DFT results

[r²SCAN] Co5CuTi6 (Immm): Drude plasma frequency = 3.85 eV, root mean square (RMS) electron velocity on the Fermi surface = 3.47 ×10⁵ m/s, resistivity–mean free path product (ρλ) = 12.6 ×10⁻¹⁶ Ω m², ħω_p,min = 3.76 eV, highest plasma frequency ωp in any direction = 3.98 eV, ρ × λ (best axis) = 11.7 ×10⁻¹⁶ Ω m²
[r2SCAN+SOC] BeHgTe2 (Pna21): magnitude of the valence-band spin splitting = 0.00 meV, valence-band spin-splitting coefficient α = 0.07 eV Å, SOC-induced conduction-band spin splitting = 0.00 meV, conduction-band spin-splitting coefficient α = 0.26 eV Å